Simulation summary

## Nb3Ir [Pm-3n]
vdW-DF3-opt2 results
density of states within about 0.4 eV of the Fermi energy: 0.795 states/eV per atom

## ordered La4Ge2.5Sn0.5 [I-4, #82]
r2SCAN+D3(BJ)-ATM+SOC results
density of states within about 0.4 eV of the Fermi energy: 0.395 states/eV per atom

## SrRhSn [P4/nmm, #129], point defect V_Sn×, 24-atom supercell
PBEsol results
density of states within about 0.4 eV of the Fermi energy: 0.706 states/eV per atom

## ordered ScSe0.75S0.25 [Cmmm, #65], point defect Cl_Se (site 2 of 2), substitution level 1/12
SG4 results
density of states within about 0.4 eV of the Fermi energy: 0.534 states/eV per atom

## WPd6Zn [P4/mmm], neutral Pd vacancy (next to 8 Pd, 2 W and 2 Zn), 32-atom cell
OFR2 results
density of states within about 0.4 eV of the Fermi energy: 0.503 states/eV per atom

## Ba2Ti2O5 [P4/mmm, #123]
HSE06 results
density of states within about 0.4 eV of the Fermi energy: 0.280 states/eV per atom

## VGe2 [P6222, #180]
PBEsol results
density of states within about 0.4 eV of the Fermi energy: 0.524 states/eV per atom
Voigt–Reuss–Hill shear modulus: 113.9 GPa
modulus of elasticity (Hill average): 272.7 GPa
elastic stiffness c11: 286.0 GPa
elastic stiffness c12: 66.15 GPa
elastic stiffness c13: 71.41 GPa

## La2AsTe [R-3m, #166], point defect V_As×, 28-atom supercell
PBEsol results
density of states within about 0.4 eV of the Fermi energy: 0.512 states/eV per atom